Calculated properties

Formula, System, Method, Maximum slab-atom displacement d_max as the SiCl clears the surface [angstrom]
initially clean Si(100)-p(2×2) (asymmetric dimers) with 1.7 Cl/nm² added, "recoil ejection of SiCl from the surface, SiCl group with 3 Si–Si bonds to the solid and its Si at 1.93 Å below the outermost atom, launched as a whole with 9.227 eV along the outward normal, 1.18 nm² surface cell, T = 0 K, single trajectory", r²SCAN molecular dynamics, 1.30